DFT results

r2SCAN predicts that a Cu1 Fe1 Pd2(110) slab [P4/mmm] (film thickness 3.8 Å) has a work function of 4.74 eV. rVV10 predicts that an atomically thin sheet of As1 O6 Sb1 U1 [Cm] (2-layer) (remark: doubtful) has an IP of 5.72 eV. r2SCAN gives C4 Mo1 Si2 Ti5 [P3m1] a lattice constant a of 3.069 Å and a c lattice constant of 17.54 Å. r2SCAN predicts that Ba3 N2 O1 Zn1 [P4/mmm] has a calculated largest energy gap near the Fermi level of 0.673 eV and a calculated energy gap between occupied and unoccupied states of 0.673 eV.